DFT results

[r²SCAN] rhombohedral Ti3Al2C2 [R-3m], spin-paired calculation: cell volume per atom = 13 Å³/atom
[r²SCAN] Y6Pd16Al7 [Fm-3m]: cell volume per atom = 17 Å³/atom
[r²SCAN+rVV10] monoclinic SbOF3 [P21/m]: bulk modulus B = 32 GPa
[RPBE] (110) tetragonal PdSe surface [P42/mmc], slab: large: H adsorption energy (RPBE) = 0.26 eV, E_ads of CO (RPBE) = -0.65 eV, DFT-RPBE adsorption energy of atomic hydrogen minus that of CO = 0.91 eV
[r²SCAN] cubic TmHfN2 [Fd-3m] (remark: 4f moments left out): net magnetic moment μ = 0.0 μB per atom
[r²SCAN+rVV10] trigonal BaMgO2 [P3121]: shear modulus μ = 43 GPa, modulus of elasticity in tension = 111 GPa
[r²SCAN] tetragonal SrLaAlGeO6 [P42/mmc]: computed E_gap = 4.1 eV
[r²SCAN] B-Nb2O5 [C2/c], (111) surface: valence band maximum below the vacuum level = 7.7 eV; vs observed: Nb2O5 (phase not stated): ionisation energy 7.79 eV